## MgAgAs-type SnAuEr, absolute temperature 300 K
r2SCAN meta-GGA results
Λ_median of heat-carrying phonons: 49 nm
median group velocity of heat-carrying phonons: 1.9 km s⁻¹
median heat-carrier lifetime: 25 ps

## SnGaInO5 in #10
r2SCAN meta-GGA results
remark: without LO-TO splitting
top zone-centre optical mode: 771 cm-1

## GdCsSiS4 in #19, absolute temperature 300 K
r2SCAN+rVV10 results
lattice thermal conductivity along the a axis: 0.99 W/(m·K)
b-direction phonon thermal conductivity k_ph: 1.5 W/(m·K)
κ_lat (c axis): 0.53 W/(m·K)

## Ca2AlTaO6 in P21/c
r2SCAN meta-GGA results
dω/dP of the highest-frequency phonon: 5.0 cm-1/GPa
Grüneisen constant of the highest-frequency vibration: 1.13
minimum mode Grüneisen parameter for frequencies at or above 50 cm-1: 0.76
B: 192 GPa

## monoclinic zinc metasilicate pyroxene, holes
r2SCAN + SOC results
thermoelectric power at 300 K and a carrier density of 1e+18 cm⁻³: 697 uV/K
thermoelectric power at 300 K and a carrier density of 1e+19 cm⁻³: 499 uV/K
thermoelectric power at 300 K and a carrier density of 1e+20 cm⁻³: 308 uV/K
thermoelectric power at 300 K and a carrier density of 1e+21 cm⁻³: 150 uV/K

## Ba2B10O17 in #2
HSE06 hybrid DFT results
high-frequency dielectric constant: 2.64
refractive index (RI): 1.63
optical anisotropy Δn: 0.079
below-gap reflectance: 0.057
α_el: 26.4 Å³ per formula unit

## Be2SnGeP4 in I-4
r2SCAN meta-GGA results
rms vibrational amplitude of beryllium along a single axis at T = 0 K: 0.067 angstrom
rms vibrational amplitude of tin along a single axis at T = 0 K: 0.036 angstrom
rms vibrational amplitude of germanium along a single axis at T = 0 K: 0.039 angstrom
rms vibrational amplitude of phosphorus along a single axis at T = 0 K: 0.047 angstrom

## δ2-molybdenum mononitride
r2SCAN meta-GGA results
remark: has imaginary modes
lowest phonon frequency ω_min (imaginary shown as negative): -225 cm-1
maximum phonon frequency: 610 cm-1

## WTiCrO6 in #102
r2SCAN+U results
maximum phonon frequency: 822 cm-1
centroid of the phonon DOS: 397 cm-1
Debye temperature Θ_D based on the mean phonon frequency ⟨ω⟩: 762 K
largest phonon band gap: 38 cm-1
vibrational zero-point energy: 73.8 meV atom⁻¹
specific heat capacity at constant volume c_V (T = 298 K): 0.431 kJ/(kg K)

## YBi2O4I in P4/mmm, at 600 K
r2SCAN meta-GGA results
median v_g of heat-carrying phonons along the κ_max direction: 1.7 km s⁻¹
median relaxation time of heat-carrying phonons along the highest-κ direction: 4.1 ps

## Zr5InPb3 in P63/mcm
r2SCAN meta-GGA results
Zr c-axis RMS displacement at 298 K: 0.079 angstrom
rms displacement of Zr perpendicular to c at 298 K: 0.080 angstrom
In c-axis RMS displacement at 298 K: 0.070 angstrom
rms displacement of In perpendicular to c at 298 K: 0.079 angstrom
Pb c-axis RMS displacement at 298 K: 0.081 angstrom
rms displacement of Pb perpendicular to c at 298 K: 0.077 angstrom

## TiGeO4 in I-4m2
r2SCAN meta-GGA results
Fröhlich polaron constant α of conduction electrons: 2.17
conduction-band polaron binding energy: 209 meV
polaronic electron mass: 2.4 mₑ
Frohlich coupling strength for holes: 2.80
binding energy E_pol of a hole polaron: 274 meV
effective mass of the hole polaron: 4.6 mₑ

## Ni2FeTaO6 in R3
r2SCAN+U results
rms vibrational amplitude of nickel along a single axis at T = 0 K: 0.039 angstrom
rms vibrational amplitude of iron along a single axis at T = 0 K: 0.038 angstrom
rms vibrational amplitude of tantalum along a single axis at T = 0 K: 0.027 angstrom
rms vibrational amplitude of oxygen along a single axis at T = 0 K: 0.053 angstrom

## CuErSb2 in #129
r2SCAN meta-GGA results
Drude plasma frequency: 5.2 eV
root-mean-square Fermi velocity: 0.87 ×10⁶ m/s
spin-summed Fermi-level DOS: 0.30 per eV per atom
electron-phonon coupling parameter λ_ep: 0.42
transport electron-phonon coupling constant: 0.47
median phonon energy weighted by α_tr²F(ω)/ω: 12 meV

## Au2ZnO4 in #141, absolute temperature 300 K
r2SCAN meta-GGA results
Λ_median of heat-carrying phonons: 31 nm
median group velocity of heat-carrying phonons: 2.4 km s⁻¹
median heat-carrier lifetime: 14 ps

## TiInSr2S5 in #36
r2SCAN and HSE06 results
remark: signs depend on the cell's orientation
piezoelectric matrix element d15 (strain-charge form): 6.8 pC/N
piezoelectric matrix element d24 (strain-charge form): 5.8 pC/N
piezoelectric matrix element d31 (strain-charge form): -1.0 pC/N
piezoelectric matrix element d32 (strain-charge form): 0.1 pC/N
piezoelectric matrix element d33 (strain-charge form): 9.5 pC/N

## ordered inverse spinel MnMg2O4, absolute temperature 300 K
r2SCAN+U results
frequency ω at which the normalized cumulative κ_L reaches 50%: 90 cm-1
frequency ω at which the normalized cumulative κ_L reaches 90%: 185 cm-1

## VAlGaF6 in #149, absolute temperature 300 K
r2SCAN+U results
frequency ω at which the normalized cumulative κ_L reaches 50%: 94 cm-1
frequency ω at which the normalized cumulative κ_L reaches 90%: 263 cm-1

## Ga2SrP2 in #194, absolute temperature 300 K
r2SCAN meta-GGA results
frequency ω at which the normalized cumulative κ_L reaches 50%: 73 cm-1
frequency ω at which the normalized cumulative κ_L reaches 90%: 137 cm-1

## Ga2V3TiC2 in #156
r2SCAN meta-GGA results
temperature coefficient of resistance (TCR) at 300 K: 0.43 % per K
specific electrical resistance at 77 K: 2.8 uOhm cm
8 nm wire resistivity at 300 K along the best of three axes: 41 uOhm cm
current-weighted carrier mean free path ℓ (300 K): 6.3 nm
τ_Drude (300 K): 17 fs
electronic thermal conductivity from the Wiedemann–Franz law at 300 K: 23 W/(m·K)

## SnSe5 in C2/m
r2SCAN+rVV10 results
E_hull: 102 meV atom⁻¹
cohesive energy: 2.95 eV per atom
ρ_calc: 5.61 g/cc
SOC-corrected formation energy: -0.117 eV per atom

## YAl2Si2 in P-3m1
r2SCAN meta-GGA results
remark: without LO-TO splitting
top zone-centre optical mode: 385 cm-1

## H6O2KAlF6 in #205, absolute temperature 300 K
r2SCAN meta-GGA results
Λ_median of heat-carrying phonons: 16 nm
median group velocity of heat-carrying phonons: 2.4 km s⁻¹
median heat-carrier lifetime: 5.4 ps

## B2 VRu in Pm-3m
r2SCAN meta-GGA results
maximum phonon frequency: 313 cm-1
centroid of the phonon DOS: 170 cm-1
Debye temperature Θ_D based on the mean phonon frequency ⟨ω⟩: 327 K
largest phonon band gap: 0 cm-1
vibrational zero-point energy: 31.7 meV atom⁻¹
specific heat capacity at constant volume c_V (T = 298 K): 0.308 kJ/(kg K)